Calculations on a surface Ru atom (bonded to H, O and 9 Ru; 1.1 Å below the adsorbate-free surface's top heavy atom; one of 4 alike) beside the adsorbed product of the step H2 → H* + H* (H2 dissociates at a bond to H) on Ru(0001)-(2×2) with 0.25 ML of O in hcp sites (θ = 0.99 nm⁻²) with r²SCAN+rVV10 (remark: the product may have lower forms) yield a Ru-H bond distance of 1.89 angstrom, a Ru-O bond distance of 2.01 angstrom, a minimum Ru–Ru bond length of 2.55 angstrom and a longest Ru–Ru bond of 2.85 angstrom.

With rev-vdW-DF2//r²SCAN+rVV10, we obtain for the reaction RuO4 → RuO4 (which only trades O with the surface, and is left with no bond to it) on fluorine-functionalized amorphous SiO2 at a coverage of 4.1 F/nm² (1.45 nm² supercell) (remark: r2SCAN+rVV10 missed its lab check on barriers; one patch of a glass that a learned potential made; the slab has a lower form) an energy barrier with respect to the adsorbed state of 2.28 eV and a saddle-point energy relative to the isolated reactants of 1.88 eV.